DFT results

crystal & space group & system & measured & functional & remark & result \\
\hline
TaTiNbW4Cr & R-3m & R-3m atomic arrangement with 0% mixed pairs & - & r²SCAN & - & density of states within about 0.4 eV of the Fermi level 0.801 states/eV per atom; energy relative to the R3m order 0.285 meV/atom \\
Na2Sn3GeTe6 & C2/m & on the lattice of Ag2Sn3GeTe6 & - & GGA-PBEsol & - & density of states within about 0.4 eV of the Fermi level 0.356 states/eV per atom \\
Co2MnGa & Pm-3m & - & Co2MnGa (L21, Fm-3m): ordered moment 3 μB (for Mn) & r²SCAN & - & density of states within about 0.4 eV of the Fermi level 0.838 states/eV per atom; spin polarisation near the Fermi level 1.73 %; largest spin moment on one atom 3.359 μB; energy relative to the Fm-3m order 39.57 meV/atom \\
spinel CuRh2S4 & - & - & - & GGA-PBEsol & doubtful: the average over energy may be far from the value at the Fermi level itself, and can even change the other way & density of states within about 0.4 eV of the Fermi level 0.500 states/eV per atom \\
CsCl-type cobalt monosilicide & Pm-3m & spins antiparallel between neighbouring (001) planes & - & rVV10 & - & density of states within about 0.4 eV of the Fermi level 0.685 states/eV per atom; largest spin moment on one atom 0.000 μB; energy relative to the ferromagnetic start 8.40 meV per Co atom \\
KNa2Pb2Cl8 & P-1 & - & - & SOGGA & doubtful: the average over energy may be far from the value at the Fermi level itself, and can even change the other way & density of states within about 0.4 eV of the Fermi level 0.306 states/eV per atom \\
FeGaIn & Pmmm & no spin & - & WC & - & density of states within about 0.4 eV of the Fermi level 0.781 states/eV per atom \\
Na6FeS4 & P63mc & - & - & r²SCAN & - & density of states within about 0.4 eV of the Fermi level 0.254 states/eV per atom; spin polarisation near the Fermi level -99.99 %; largest spin moment on one atom 3.367 μB \\
Sc3Al & P4/mmm & keeping the Pu3Al lattice & - & GGA-PBEsol & - & density of states within about 0.4 eV of the Fermi level 1.449 states/eV per atom \\
ZrTi6Sn4 & R-3m & +1% biaxial strain in the (0001) plane & - & GGA-PBEsol & - & density of states within about 0.4 eV of the Fermi level 1.065 states/eV per atom; energy relative to the unstrained cell 2.702 meV/atom; mean in-plane stress, positive in tension 2.381 GPa \\
Fe2Rh3Ge & P-3m1 & keeping the Fe2Co3Ge lattice & - & r²SCAN-L & - & density of states within about 0.4 eV of the Fermi level 0.782 states/eV per atom; spin polarisation near the Fermi level -63.44 %; largest spin moment on one atom 2.864 μB \\
AgWP2S6 & P2/c & - & - & rev-vdW-DF2 & - & density of states within about 0.4 eV of the Fermi level 0.162 states/eV per atom \\
CoRuNi2 & Pm & - & - & r²SCAN & - & density of states within about 0.4 eV of the Fermi level 1.134 states/eV per atom; spin polarisation near the Fermi level -33.84 %; largest spin moment on one atom 1.890 μB \\
Sn9Si2C & P3m1 & - & - & GGA-PBEsol & - & density of states within about 0.4 eV of the Fermi level 0.229 states/eV per atom \\
Ti2MoRh & Fm-3m & - & - & vdW-DF3-opt1 & - & density of states within about 0.4 eV of the Fermi level 0.786 states/eV per atom \\
Ta11W & Cmmm & - & - & optB88-vdW & - & density of states within about 0.4 eV of the Fermi level 1.241 states/eV per atom \\